DFT results

r²SCAN+rVV10 predicts that a free-standing (111) slab of monoclinic (P21/c) Hf0.5Zr0.5O2 with 5 cation layers (interleaved Hf and Zr planes, top and bottom surfaces each with 1 NH3 adsorbed per 49 Å² cell) (remark: not checked against measurements) has a surface stress along the cell's 7.29 Å edge (positive if tensile) of 4.38 N/m, a surface stress perpendicular to the cell's 7.29 Å edge (positive if tensile) of 1.60 N/m and a magnitude of the shear surface stress along the cell's 7.29 Å edge of 1.13 N/m.